Simulation summary

MoOCl$_4$* → MoCl$_4$* + O* on Cl-precovered, Si-terminated tetragonal MoSi$_2$(112) (6.5 Cl/nm²), surface cell area 1.24 nm² / r²SCAN+rVV10//rev-vdW-DF2 (remark: the same calculation in rev-vdW-DF2 missed its lab check on clean surfaces' barriers; the surface itself rearranges; the layer rearranges into a higher form than its reference, and a lower one may exist; may include a further rebuilding of the surface; the barrier may be far too high, as the top wasn't joined to the reactant; any barrier to entering the layer is left out; no saddle, as the path falls straight to the products) / maximum energy along the proposed reaction path, relative to the gas-phase reactant -1.19 eV
reaction AlH3(N(CH3)3)* → AlH3* + N(CH3)3* on Al-terminated θ-CuAl2(001) precovered with 2.2 hfac per nm², 1.83 nm² cell, hfac: hexafluoroacetylacetonate / RPBE//rev-vdW-DF2 (remark: the layer has a lower arrangement that the search missed; the surface itself rearranges; counts from the reactant's rearranged layer; the search may have missed a lower arrangement of the layer; no saddle, and the path may rise further) / maximum energy along the proposed reaction path, relative to the gas-phase reactant -0.11 eV
Al(CH$_3$)$_3$* → Al(CH$_3$)$_2$* + CH$_3$* over CoAl(110) terminated by Al and Co, PF$_3$ precoverage 3.3 nm⁻², surface cell area 0.91 nm² / r²SCAN+rVV10//rev-vdW-DF2 (remark: the same calculation in rev-vdW-DF2 missed its lab check on clean surfaces' barriers; the energy of spin polarization is rev-vdW-DF2's; no saddle, as the path falls straight to the products; the slab's lower magnetic state isn't used; DFT didn't follow the whole path) / maximum energy along the proposed reaction path, relative to the gas-phase reactant -1.00 eV
Si$_2$H$_6$(a) → SiH$_3$SiH$_2$(a) + H(a) on Si-terminated NbSi$_2$(10$\bar{1}$2) predosed to a coverage of 9.1 Cl atoms/nm², surface cell area 1.53 nm² / r²SCAN+rVV10//rev-vdW-DF2 (remark: the same calculation in rev-vdW-DF2 missed its lab check on clean surfaces' barriers; the layer has a lower arrangement that the search missed; the surface itself rearranges; counts from the reactant's rearranged layer; the top may be too high, as its layer is in a higher form than the reactant's; the search may have missed a lower arrangement of the layer; may include a further rebuilding of the surface; the barrier may be far too high, as the top wasn't joined to the reactant; getting through the layer probably has a higher barrier; no saddle, as the path falls straight to the products) / maximum energy along the proposed reaction path, relative to the gas-phase reactant 0.73 eV
MoCl$_5$(a) → MoCl$_4$(a) + Cl(a) on the Mo(321) surface with a preadsorbed chlorine density of 7.2 atoms/nm², surface cell area 1.11 nm² / RPBE//rev-vdW-DF2 (remark: the barrier may be too high, as the path starts above the reactants' lowest state; the layer rearranges into a higher form than its reference, and a lower one may exist; any barrier to entering the layer is left out; no saddle was found on the path) / maximum energy along the proposed reaction path, relative to the gas-phase reactant 0.92 eV
dissociation of MoO$_2$Cl$_2$* into MoO$_2$Cl* and Cl* on the Si-terminated Mo$_3$Si(110) surface precovered with 8.9 Si atoms/nm², surface cell area 1.35 nm² / RPBE//rev-vdW-DF2 (remark: no saddle, as the path falls straight to the products) / maximum energy along the proposed reaction path, relative to the gas-phase reactant -0.87 eV
reaction AlH3(N(CH3)3)* → AlH3* + N(CH3)3* on Al-terminated Al3Ti(110) precovered with 3.6 N(CH3)2 per nm², surface cell area 1.4 nm² / RPBE//rev-vdW-DF2 (remark: getting through the layer probably has a higher barrier; no saddle, as the path falls straight to the products) / maximum energy along the proposed reaction path, relative to the gas-phase reactant 0.72 eV
reaction AlCl3* → AlCl2* + Cl* on Al-terminated γ-TiAl(110) precovered with 8.8 CH3 per nm², surface cell area 1.37 nm² / RPBE//rev-vdW-DF2 (remark: the layer has a lower arrangement that the search missed; the surface itself rearranges; counts from the reactant's rearranged layer; the search may have missed a lower arrangement of the layer; may include a further rebuilding of the surface; the layer is metastable; any barrier to entering the layer is left out; no saddle, and the path may rise further) / maximum energy along the proposed reaction path, relative to the gas-phase reactant 0.94 eV
Ta(CH$_3$)$_3$Cl$_2$* ⟶ Ta(CH$_3$)$_3$Cl* + Cl* on a 7.9 nm⁻² Cl-precovered, Si-terminated TaSi$_2$(10$\bar{1}$2) surface, surface cell area 1.53 nm² / optB88-vdW//rev-vdW-DF2 (remark: the same calculation in rev-vdW-DF2 missed its lab check on clean surfaces' barriers; the layer has a lower arrangement that the search missed; the surface itself rearranges; counts from the reactant's rearranged layer; the top may be too high, as its layer is in a higher form than the reactant's; may include a further rebuilding of the surface; no saddle was found on the path) / maximum energy along the proposed reaction path, relative to the gas-phase reactant 0.64 eV
HCOOH* → COOH* + H*, Ru(10$\bar{1}$5), 2.4 Me-amd nm⁻² precoverage, 1.69 nm² cell, Me-amd: N,N'-dimethylacetamidinate / r²SCAN+rVV10//rev-vdW-DF2 (remark: the same calculation in rev-vdW-DF2 missed its lab check on clean surfaces' barriers; any barrier to entering the layer is left out; no saddle, as the path falls straight to the products; the top lies below the separated reactants or products) / maximum energy along the proposed reaction path, relative to the gas-phase reactant -0.95 eV
reaction Rh(C2H4)2(acac)* → Rh(C2H4)(acac)* + C2H4* on Rh(111) precovered with 10.2 Si per nm², 1.57 nm² cell, acac: acetylacetonate / RPBE//rev-vdW-DF2 (remark: no saddle was found on the path; further bonds break past the saddle) / maximum energy along the proposed reaction path, relative to the gas-phase reactant -1.22 eV
the reaction Al(CH3)3* → Al(CH3)2* + CH3* on Al/Ir-terminated IrAl(110) precovered with 15.6 Ir per nm², 1.02 nm² cell / optB88-vdW//rev-vdW-DF2 (remark: the same calculation in rev-vdW-DF2 missed its lab check on clean surfaces' barriers; no saddle, as the path falls straight to the products; a reactant or product has no intact minimum) / maximum energy along the proposed reaction path, relative to the gas-phase reactant -2.74 eV
the reaction IrCl3* → IrCl2* + Cl* on Si-terminated IrSi(011) (axes b < a < c) precovered with 12.7 H per nm², 1.57 nm² cell / r²SCAN+rVV10//rev-vdW-DF2 (remark: the same calculation in rev-vdW-DF2 missed its lab check on clean surfaces' barriers; the barrier may be too high, as the path starts above the reactants' lowest state; no saddle, and the path may rise further) / maximum energy along the proposed reaction path, relative to the gas-phase reactant -3.29 eV